Simulation summary

[r²SCAN+rVV10] La₄SiAsSe₂ in P2/m, monoclinic: permittivity at 633 nm (ε1) = 5.4, permittivity at 633 nm (ε2) = 5.8
[r2SCAN] IrRu₄Y₂B₄ in Fmmm, orthorhombic: permittivity at 633 nm (ε1) = 1.0, permittivity at 633 nm (ε2) = 13